DFT results

Q: What does r2SCAN+rVV10 give for indium(I) fluoride (InF) (space group #57)?
A: The closest In–F contact distance is 2.30 Å.

Q: What does HSE give for the SrGa2Te4 (001) surface (space group #66) (top layer a half layer of Sr, then Te, from the bulk band edges)?
A: The electron affinity is 3.2 eV.

Task: estimate the r2SCAN with HSE06 band edges result for a V_O center in Sr6CaHf(BO3)6 (space group #148) (18f lattice site located at 0.01, 0.26, 0.19).
Answer: photoluminescence linewidth at 300 K for recombination of a valence-band hole with the defect in charge state 0 0.88 eV

Task: estimate the HSE result for the Y2CoMnO6 (10-1) surface (space group #14) (top layer O, then O and O, from the bulk band edges).
Answer: valence band maximum below the vacuum level 6.2 eV

Task: estimate the r²SCAN result for a substitutionally disordered alloy of Pt0.867Ag0.133S (space group #131).
Answer: mixing energy per atom (ΔE_mix) 10.5 meV/atom, regular solution parameter Ω 0.182 eV per shared site, net spin magnetic moment per atom 0.00 μB/atom, mass per unit volume 9.34 g/cm³ and excess volume relative to Vegard's law 0.0 %

Task: estimate the r²SCAN result for the Sc2TiO5 (100) surface (space group #36) (top layer Sc2TiO5, then Sc2TiO5).
Answer: position of filled surface states above the valence band edge 0.38 eV and direction-averaged surface stress (tensile positive) 1.9 N/m

Task: estimate the r2SCAN+U result for the Mg3MnO2(BO3)2 (11-1) surface (space group #12) (top layer O, then O and O).
Answer: computed electronic band gap of the surface 0.93 eV

Q: What does r²SCAN give for the Zr5MnSb3 (10-10) surface (space group #189) (top layer Sb, then Sb and 2 Zr)?
A: The vacuum work function is 4.0 eV.

Task: estimate the r²SCAN result for the (110) surface of Ge4Se3S (space group Pmn21) (ending in Se over Ge, from the bulk band edges).
Answer: electron affinity 3.8 eV

Q: What does r²SCAN give for the (110) surface of SrYBS4 (space group P21/m) (ending in B over half a plane of S and 2 S)?
A: The change in distance of the outermost B atoms from the slab midplane on relaxation is -0.65 Å.

Q: What does r2SCAN+rVV10 give for a neutral V_In center in C14H12InN5O8 (space group #41) (In-rich conditions)?
A: The formation energy is 8.5 eV.

Task: estimate the r²SCAN result for a neutral V_Ba center in barium zinc niobium oxide (Ba3ZnNb2O9) (space group #164) (2d site at (1/3, 2/3, 0.34), Ba-rich limit).
Answer: formation energy 9.7 eV

Q: What does r2SCAN with HSE06 band edges give for Zn on Se's site in MgZn7Se8 (space group F-43m) (site 16e at 0.63 0.63 0.63, in the growth that favours it most)?
A: The E_form (EF at midgap) is 2.42 eV.

Task: estimate the r2SCAN with HSE06 band edges result for C on Ga's site in wurtzite GaN (space group P63mc) (in the growth that favours it most) (remark: further charges may be stable).
Answer: E_form (EF at midgap) 4.14 eV

Task: estimate the r2SCAN+rVV10 result for Nb2PdSe2S4 (space group #12).
Answer: closest Pd–S contact distance 2.34 Å, closest Pd–Se contact distance 2.45 Å and closest Nb–S contact distance 2.49 Å

Q: What does HSE give for the (Al_Zn + In_Zn) complex in zinc-blende ZnSe (space group #216)?
A: The metastable (+/2+) double donor level above the valence band is 2.23 eV, the metastable (+/2+) double donor level below the conduction band is 0.19 eV, the metastable (0/+) donor level above the valence band is 2.15 eV and the metastable (0/+) donor level below the conduction band is 0.27 eV.